First-principles data

PBEsol predicts that Ni$_2$CoInBi (space group P3m1) has a net magnetic moment of 0.36 μB/atom.

PBE predicts that VNb$_2$TaO$_8$ (space group Cmmm) has a net magnetic moment of 0.28 μB/atom.

SCAN gives ReCl$_6$ (space group R$\bar{3}$) (-3% uniaxial strain along [0001]) a net magnetic moment of 0.14 μB/atom.

r²SCAN gives Ca$_2$CrV$_2$O$_9$ (space group P2$_1$) a net magnetic moment of 0.14 μB/atom.

PBEsol predicts that BiPFe2O6 (space group R3m) (spins ferromagnetic) has a net magnetic moment of 0.60 μB/atom.

PBEsol gives La$_2$NiMnS$_6$ (space group Fm$\bar{3}$m) (at 7.5 GPa) a net magnetic moment of 0.34 μB/atom.

r²SCAN gives AgCrVO$_5$ (space group Pmn2$_1$) a net magnetic moment of 0.25 μB/atom.

r²SCAN gives AgCuO₆V₂ (space group Cmcm, orthorhombic) a net magnetic moment of 0.00 μB/atom.

PBE predicts that MnS (space group P6$_3$/mmc) (-3.6% uniaxial strain along [0001], other dimensions held) has a net magnetic moment of 0.00 μB/atom.

SCAN predicts that MnFePtAl (space group F-43m) has a net magnetic moment of 1.01 μB/atom.

PBE predicts that MgEu (space group Pm$\bar{3}$m) (-1% uniaxial strain along [001]) has a net magnetic moment of 3.58 μB/atom.

r²SCAN predicts that cubic Au2 Cd1 Pr1 (space group Fm3̄m) (biaxially strained by +2.25% in the (001) plane, cell otherwise fixed) (remark: not the ground state; doubtful: the cells may be in different spin or electronic states, so their differences needn't come from the stated change) has a net magnetic moment of 0.62 μB/atom.